First-principles data

Ta2Mg2CuO8 in C2/c, monoclinic
functional: r2SCAN shifted to the HSE06 gap
E_onset (direct absorption, α = 1/μm): 3.54 eV
calculated absorption onset energy minus bandgap: 0.03 eV
E_onset (direct absorption, α = 10/μm): 5.49 eV
direct contribution to the absorption coefficient at 589 nm: 0.00 per μm
η_max of an ideal 0.5 μm thick solar cell (direct transitions only): 0.9 %

Pb3ZrTi2O9 in Cm
functional: r2SCAN shifted to the HSE06 gap
E_onset (direct absorption, α = 1/μm): 4.15 eV
calculated absorption onset energy minus bandgap: 0.77 eV
E_onset (direct absorption, α = 10/μm): 4.60 eV
direct contribution to the absorption coefficient at 589 nm: 0.00 per μm
η_max of an ideal 0.5 μm thick solar cell (direct transitions only): 0.0 %

PrTlP2S7 in P21/c, monoclinic
functional: r2SCAN+rVV10 shifted to the HSE06 gap
remark: 4f levels left out
E_onset (direct absorption, α = 1/μm): 3.61 eV
calculated absorption onset energy minus bandgap: 0.24 eV
E_onset (direct absorption, α = 10/μm): 3.94 eV
direct contribution to the absorption coefficient at 589 nm: 0.00 per μm
η_max of an ideal 0.5 μm thick solar cell (direct transitions only): 1.0 %

Ba2NbO(PO4)2F in P21
functional: r2SCAN shifted to the HSE06 gap
E_onset (direct absorption, α = 1/μm): 4.87 eV
calculated absorption onset energy minus bandgap: 0.04 eV
E_onset (direct absorption, α = 10/μm): 5.19 eV
direct contribution to the absorption coefficient at 589 nm: 0.00 per μm
η_max of an ideal 0.5 μm thick solar cell (direct transitions only): 0.0 %

C14H22Cu3O16S2 in P-1, triclinic
functional: r2SCAN+rVV10 shifted to the HSE06 gap
E_onset (direct absorption, α = 1/μm): 3.75 eV
calculated absorption onset energy minus bandgap: 0.01 eV
E_onset (direct absorption, α = 10/μm): 4.50 eV
direct contribution to the absorption coefficient at 589 nm: 0.00 per μm
η_max of an ideal 0.5 μm thick solar cell (direct transitions only): 0.1 %

UMgB2O7 in Pbcm, orthorhombic
functional: r2SCAN shifted to the HSE06 gap + SOC
E_onset (direct absorption, α = 1/μm): 4.15 eV
calculated absorption onset energy minus bandgap: 0.10 eV
E_onset (direct absorption, α = 10/μm): 4.63 eV
direct contribution to the absorption coefficient at 589 nm: 0.00 per μm
η_max of an ideal 0.5 μm thick solar cell (direct transitions only): 0.0 %

Ca2NiTe4O10Cl2 in P-1
functional: r2SCAN+U shifted to the HSE06 gap
E_onset (direct absorption, α = 1/μm): 4.58 eV
calculated absorption onset energy minus bandgap: 0.17 eV
E_onset (direct absorption, α = 10/μm): 5.10 eV
direct contribution to the absorption coefficient at 589 nm: 0.00 per μm
η_max of an ideal 0.5 μm thick solar cell (direct transitions only): 0.0 %

C22H28N2NiO10 in P-1
functional: r2SCAN+rVV10 shifted to the HSE06 gap
E_onset (direct absorption, α = 1/μm): 3.88 eV
calculated absorption onset energy minus bandgap: 0.45 eV
E_onset (direct absorption, α = 10/μm): 4.36 eV
direct contribution to the absorption coefficient at 589 nm: 0.00 per μm
η_max of an ideal 0.5 μm thick solar cell (direct transitions only): 0.2 %

(NH4)2CuBr4·2H2O in P42/mnm, tetragonal
functional: r2SCAN+rVV10 shifted to the HSE06 gap
E_onset (direct absorption, α = 1/μm): 3.07 eV
calculated absorption onset energy minus bandgap: 0.25 eV
E_onset (direct absorption, α = 10/μm): 3.49 eV
direct contribution to the absorption coefficient at 589 nm: 0.00 per μm
η_max of an ideal 0.5 μm thick solar cell (direct transitions only): 3.4 %

RaPtH6 in R-3m
functional: r2SCAN shifted to the HSE06 gap
E_onset (direct absorption, α = 1/μm): 4.26 eV
calculated absorption onset energy minus bandgap: 0.06 eV
E_onset (direct absorption, α = 10/μm): 4.39 eV
direct contribution to the absorption coefficient at 589 nm: 0.00 per μm
η_max of an ideal 0.5 μm thick solar cell (direct transitions only): 0.0 %

KNbF6 in P42/mcm
functional: r2SCAN shifted to the HSE06 gap
E_onset (direct absorption, α = 1/μm): 7.68 eV
calculated absorption onset energy minus bandgap: 0.09 eV
E_onset (direct absorption, α = 10/μm): 7.89 eV
direct contribution to the absorption coefficient at 589 nm: 0.00 per μm
η_max of an ideal 0.5 μm thick solar cell (direct transitions only): 0.0 %

LaBO3 in R3m, rhombohedral
functional: r2SCAN shifted to the HSE06 gap
E_onset (direct absorption, α = 1/μm): 6.47 eV
calculated absorption onset energy minus bandgap: 0.75 eV
E_onset (direct absorption, α = 10/μm): 6.89 eV
direct contribution to the absorption coefficient at 589 nm: 0.00 per μm
η_max of an ideal 0.5 μm thick solar cell (direct transitions only): 0.0 %